Calculated properties

Within r2SCAN, ReRuOsB6 (space group P-3m1) is found to have a net magnetic moment of 0.00 μB/atom.